{"compound": "gray antimony (Sb)", "system": "(11-20) facet, d_slab = 13.0 Å", "experiment": "Sb (R-3m): work function 4.56 eV (mean of literature values, surface cleanliness less certain)", "method": "PBEsol", "WF [eV]": 4.32}
{"compound": "hexagonal MoRu(11-20)", "space_group": "P-6m2, no. 187", "system": "d_slab = 8.2 Å", "method": "PBEsol", "WF [eV]": 4.25}
{"compound": "o-zirconium ruthenium phosphide(001)", "system": "d_slab = 3.6 Å", "method": "PBE", "WF [eV]": 2.87}
{"compound": "rutile vanadium(IV) oxide(100)", "space_group": "P4_2/mnm, no. 136", "system": "d_slab = 11.3 Å", "experiment": "VO2 (P21/c): work function 4.81 eV", "method": "r2SCAN", "WF [eV]": 5.97}